Simulation summary

Within DFT (LDA), tetragonal SnZn2GeP4 [No. 82] (remark: doubtful: it includes the strain energy of another functional's geometry) is found to have an E_form of -0.2 eV/atom.
Within PET-MAD-S 1.6 (machine-learned potential), Ca2AgGaN [P21/m] is found to have an E_form of -0.7 eV/atom.
Within GAM, orthorhombic Co7Rh3 [No. 38] (remark: doubtful: it includes the strain energy of another functional's geometry) is found to have an E_form of 0.0 eV/atom.
Within DFT-PBEsol, monoclinic SnGeSi14C4 [No. 6] is found to have an E_form of 0.3 eV/atom.